First-principles data

r²SCAN predicts that a Sr2ScZrO6(010) slab (space group P21/c) (8.7 Å thick film) has a ⟨d_NN⟩ of 2.124 Å, a geometric slab thickness excluding atomic radii of 7.740 Å and a smallest interatomic separation of 1.961 Å.

r²SCAN gives the (001) surface of YCu4 (space group I4/mmm) (6.7 Å film) a ⟨d_NN⟩ of 2.442 Å, a geometric slab thickness excluding atomic radii of 4.534 Å and a smallest interatomic separation of 2.347 Å.

r²SCAN predicts that a TaNb3C2(100) slab (space group Pmn21) (6.1 Å thick film) has a ⟨d_NN⟩ of 2.107 Å, a geometric slab thickness excluding atomic radii of 4.655 Å and a smallest interatomic separation of 2.051 Å.

PBEsol predicts that a TiCu2(010) slab (space group Cmcm) (4.5 Å thick film) has a ⟨d_NN⟩ of 2.479 Å, a geometric slab thickness excluding atomic radii of 2.335 Å and a smallest interatomic separation of 2.451 Å.